Calculated properties

We ran DFT (r2SCAN) on GeSi2O6 in #5 (remark: doubtful) and found that its harmonic mean of the directional hole effective masses is 3.464 m₀.